| formula | space group | method | remark | electron band mass [m0] |
|---|---|---|---|---|
| orthorhombic Mg2In2IBr3Cl2 | No. 69 | BEEF-vdW | doubtful | 0.32 |
| tetragonal BaAg2SiS4 | No. 121 | AM05 | - | 0.23 |
| trigonal RbIrS2 | No. 164 | DFT (PBEsol) | - | 0.42 |
| cubic Mg6ZrTe8 | No. 225 | DFT (r2SCAN) | - | 0.23 |
| rhombohedral Mg2BeCdS4 | No. 160 | DFT (PBEsol) | - | 0.30 |
| trigonal Cd3Mg3S2Se4 | No. 156 | r2SCAN+rVV10 | - | 0.19 |
| trigonal HgAlSeI | No. 156 | WC | - | 0.21 |
| rhombohedral Sc4Ga3N7 | No. 160 | DFT (r2SCAN) | - | 0.46 |
| BaSrSe2O8 | R-3 | DFT (r2SCAN) | - | 0.54 |
| Bi2SSeTe | P21/m | HSE06+D3(BJ) | - | 0.16 |
| hexagonal GdHBr2 | No. 194 | PBEsol+U+SOC | - | 0.97 |
| tetragonal Ba2SrCaTe4 | No. 139 | DFT (PBEsol) | doubtful | 0.35 |